slab model of the monoclinic ZrO2 (-101) surface (P21/c, free-standing, 8 cation layers), with 3 × (O added as a peroxide) on each face per 35 Å² cell
functional: r2SCAN+rVV10
remark: not checked against measurements
mean bond length of peroxide O bound to 3 cations (at the surface): 2.22 Å
mean Bader charge of peroxide O bound to 3 cations (at the surface): -0.76 e